Computed values

| Formula | Space group | Case | Functional | Remark | Result |
|---|---|---|---|---|---|
| Cu2InGaO4 | P-3m1 | +2.4% uniaxial strain along [1-100], other dimensions held | PBEsol | - | average nearest-neighbor distance 1.906 Å; d$_{min}$(O–first shell) 1.840 Å; largest O–ligand distance in the first coordination shell 2.094 Å |
| orthorhombic Co2 Ni3 Pd2 Pt1 | Pmm2 | +3% [001]/[100] shear strain | PBEsol | - | average nearest-neighbor distance 2.507 Å; d$_{min}$(Ni–first shell) 2.478 Å; largest Ni–ligand distance in the first coordination shell 2.674 Å |
| Rb5CuSe3 | P-62m | +3% biaxial strain in the (11-20) plane, other dimensions held | PBE | - | average nearest-neighbor distance 3.030 Å; d$_{min}$(Rb–first shell) 3.412 Å; largest Rb–ligand distance in the first coordination shell 3.611 Å |
| MnNiAl | P63/mmc | +2% uniaxial strain along [1-100], other dimensions held | PBE | - | average nearest-neighbor distance 2.459 Å; d$_{min}$(Ni–first shell) 2.405 Å; largest Ni–ligand distance in the first coordination shell 2.767 Å |
| Mo2 S3 Se1 | - | free-standing 2D crystal, +2% equibiaxial in-plane strain | PBEsol | - | average nearest-neighbor distance 2.422 Å; vertical distance between the top and bottom atoms 3.229 Å; d$_{min}$(Se–first shell) 2.526 Å; largest Se–ligand distance in the first coordination shell 2.530 Å |
| hexagonal N1 Ta1 | P6$_3$/mmc | keeping the MoN lattice | PBEsol | - | average nearest-neighbor distance 2.152 Å; average distance from the Ta site to its 6 nearest neighbors 2.161 Å |
| trigonal Mo1 Se3 Te1 Ti1 | P3m1 | keeping the WMoSe$_3$Te lattice | PBE+D3(BJ) | - | average nearest-neighbor distance 2.559 Å; average distance from the Ti site to its 6 nearest neighbors 2.534 Å |
| InAlO3 | Cm | -2.25% uniaxial strain along [001], other dimensions held | PBE | - | average nearest-neighbor distance 1.905 Å; d$_{min}$(Al–first shell) 1.810 Å; largest Al–ligand distance in the first coordination shell 2.034 Å |
| Ge1 Sn1 Te2 | - | free-standing 2D crystal, +1% equibiaxial in-plane strain | PBEsol | - | average nearest-neighbor distance 2.789 Å; vertical distance between the top and bottom atoms 3.019 Å; d$_{min}$(Te–first shell) 2.716 Å; largest Te–ligand distance in the first coordination shell 3.219 Å |
| YSc5GaN7 | Cm | +2.4% biaxial strain in the (001) plane, other dimensions held | PBEsol | - | average nearest-neighbor distance 2.208 Å; d$_{min}$(Ga–first shell) 2.070 Å; largest Ga–ligand distance in the first coordination shell 2.262 Å |
| orthorhombic O5 P1 W1 | Pnma | +1% equibiaxial strain in (001), other strain components zero | PBEsol | - | average nearest-neighbor distance 1.632 Å; d$_{min}$(W–first shell) 1.871 Å; largest W–ligand distance in the first coordination shell 2.024 Å |
| cubic BP | - | +2.4% equibiaxial strain in (001), other strain components zero | PBE | - | average nearest-neighbor distance 2.000 Å; d$_{min}$(P–first shell) 2.000 Å; largest P–ligand distance in the first coordination shell 2.000 Å |
| rhombohedral Al1 As5 Ga2 In2 | R3m | ε = +2% along [1$\bar{1}$00], all other strain components zero | PBE | - | average nearest-neighbor distance 2.534 Å; d$_{min}$(As–first shell) 2.479 Å; largest As–ligand distance in the first coordination shell 2.682 Å |
| orthorhombic Hf1 O8 Ti3 | C222 | ε = +2.4% along [010], all other strain components zero | LDA | - | average nearest-neighbor distance 1.931 Å; d$_{min}$(Ti–first shell) 1.905 Å; largest Ti–ligand distance in the first coordination shell 2.060 Å |
| monoclinic Hf1 Mg1 O3 | Cm | keeping the CdHfO$_3$ lattice | PBE | - | average nearest-neighbor distance 2.107 Å; average distance from the Mg site to the atoms in its nearest-neighbour shell 2.350 Å |
| trigonal C3 Pb1 Si3 Sn1 | P3m1 | ε = +3% along [11$\bar{2}$0], all other strain components zero | rev-vdW-DF2 | - | average nearest-neighbor distance 2.071 Å; d$_{min}$(C–first shell) 1.909 Å; largest C–ligand distance in the first coordination shell 2.197 Å |
| Mo1 S2 | - | free-standing 2D crystal | PBEsol | - | average nearest-neighbor distance 2.391 Å; vertical distance between the top and bottom atoms 3.118 Å; lattice constant a 3.140 Å; average distance from the S site to its 3 nearest neighbors 2.391 Å |
| tetragonal Ag1 Au1 F4 | I4/mcm | keeping the NaAuF$_4$ lattice | PBE | doubtful | average nearest-neighbor distance 2.064 Å |
| GeSb2Se2Te2 | - | sheet, -1.5% uniaxial strain along a shortest lattice vector | rVV10 | - | average nearest-neighbor distance 2.895 Å; vertical distance between the top and bottom atoms 11.08 Å; d$_{min}$(Se–first shell) 2.682 Å; largest Se–ligand distance in the first coordination shell 2.876 Å; transverse in-plane strain ε$_{trans}$ 0.459 % |
| S2 Zr1 | - | free-standing 2D crystal | PBEsol | - | average nearest-neighbor distance 2.548 Å; vertical distance between the top and bottom atoms 2.895 Å; lattice constant a 3.632 Å; average distance from the S site to its 3 nearest neighbors 2.548 Å |
| tetragonal Cu1 In1 S4 Zn2 | I$\bar{4}$2m | keeping the CuZn$_2$GaS$_4$ lattice | PBEsol | - | average nearest-neighbor distance 2.272 Å; average distance from the In site to its 4 nearest neighbors 2.431 Å |
| hexagonal Hf3 N8 Zr5 | P$\bar{6}$m2 | ε = +1.5% along [0001], all other strain components zero | r2SCAN | - | average nearest-neighbor distance 2.285 Å; d$_{min}$(Hf–first shell) 2.271 Å; largest Hf–ligand distance in the first coordination shell 2.277 Å |
| Ga2AsSb | P3m1 | on the lattice of In2AsSb | PBEsol | - | average nearest-neighbor distance 2.676 Å; average distance from the Ga site to its 4 nearest neighbors 2.733 Å |
| Ga8PAs6Sb | Pmm2 | on the lattice of In8PAs6Sb | PBEsol | - | average nearest-neighbor distance 2.615 Å; average distance from the Ga site to its 4 nearest neighbors 2.650 Å |
| Mn2InB2 | Cmmm | on the lattice of Mn2AlB2 | PBEsol | - | average nearest-neighbor distance 1.956 Å; average distance from the In site to its 2 nearest neighbors 2.299 Å |
| CaMgZn4As4 | P2/m | -3.6% biaxial strain in the (001) plane, other dimensions held | PBEsol | - | average nearest-neighbor distance 2.519 Å; d$_{min}$(Zn–first shell) 2.430 Å; largest Zn–ligand distance in the first coordination shell 2.871 Å |
| In2AlP3 | P3m1 | +2% biaxial strain in the (11-20) plane, other dimensions held | PBE | - | average nearest-neighbor distance 2.502 Å; d$_{min}$(In–first shell) 2.569 Å; largest In–ligand distance in the first coordination shell 2.631 Å |
| orthorhombic Ge2 Pd1 Ti1 | Pmn2$_1$ | +1.12% [001]/[100] shear strain | PBEsol | - | average nearest-neighbor distance 2.564 Å; d$_{min}$(Ti–first shell) 2.606 Å; largest Ti–ligand distance in the first coordination shell 2.680 Å |
| Cd3InGaO6 | R3m | on the lattice of Cd3InAlO6 | PBEsol | - | average nearest-neighbor distance 2.128 Å; average distance from the Ga site to its 6 nearest neighbors 2.163 Å |
| rhombohedral C1 Hf1 N1 V1 | R3m | ε = +2% along [1$\bar{1}$00], all other strain components zero | PBEsol | - | average nearest-neighbor distance 2.143 Å; d$_{min}$(N–first shell) 2.154 Å; largest N–ligand distance in the first coordination shell 2.237 Å |
| hexagonal Cd1 Cl2 | P6$_3$mc | keeping the CdBr$_2$ lattice | PBE+D3(BJ) | - | average nearest-neighbor distance 2.692 Å; average distance from the Cl site to its 3 nearest neighbors 2.692 Å |
| orthorhombic Co1 Fe3 Ni5 Pt3 | Pmm2 | +3% equibiaxial strain in (001), other strain components zero | PBEsol | - | average nearest-neighbor distance 2.599 Å; d$_{min}$(Fe–first shell) 2.599 Å; largest Fe–ligand distance in the first coordination shell 2.631 Å |